Computed values

Calculations on an atomically thin sheet of thorium nitride iodide (ThNI) (No. 129) (layer count 1) with HSE06+D3(BJ) yield a calculated smallest direct gap of 3.912 eV.
Calculations on a (010)-oriented BaInTaO5 surface (No. 15) (9.7 Å thick) with r2SCAN+D3(BJ)-ATM yield a calculated smallest direct gap of 1.495 eV.